Computed values

AsSbSeTe2 (space group C2) / SevenNet-l3i5 (machine-learned potential) (remark: doubtful: it relaxed to a cell whose proportions differ from the given one's by over 8%) / lowest zone-centre optic mode frequency (negative when imaginary): 25.28 1/cm
Nb5 W4 (space group I4/mmm, no. 139), under biaxial strain of -1.5% in the (001) plane / MACE-MPA-0 (machine-learned potential) / energy relative to the unstrained structure: 12.01 meV per atom / mean in-plane stress σ∥ (positive = tensile): -7.599 GPa